Crystal, Space group, Theory, Remark, Maximum zone-center phonon frequency (no LO-TO splitting) [cm-1]
monoclinic Cd2 Se1 Te2 Zn1, "Cm, no. 8", PBEsol, without LO-TO splitting, 208
tetragonal Co1 Ni4, "I4/m, no. 87", MEAM (force field), without LO-TO splitting, 307
Zr2VFe3, P63/mmc, MACE-MPA-0 (machine-learned potential), without LO-TO splitting, 265
tetragonal Ca1 Ga2 Pd1 Pt1, "P4/nmm, no. 129", PET-OMAD-S (machine-learned potential), without LO-TO splitting, 238
monoclinic Al5 Co2 Cu2 Ir1, "C2/m, no. 12", SevenNet-0 (machine-learned potential), without LO-TO splitting, 324
cubic Cr1 Fe1 Si1 V1, "F-43m, no. 216", r²SCAN, doubtful; without LO-TO splitting, 373
Sc2GaAlN4, C2/m, MACE-MPA-0 (machine-learned potential), without LO-TO splitting, 609
rhombohedral Cu1 Ni2 Sn4, "R-3m, no. 166", PBEsol, without LO-TO splitting, 231